amorphous SiO2 at a free-OH density of 1.4 nm⁻², top Si atom (originally bonded to 4 O) carrying 1 acac (the surface has 1 H on its O atoms), cell area 1.45 nm²; r2SCAN+rVV10 (remark: another Si also takes a fifth neighbour, which the equation doesn't show; one patch of a glass that a learned potential made; the site is in a strained three-membered ring; the surface is metastable, as it has a lower form); outward displacement of the Si atom: -0.09 Å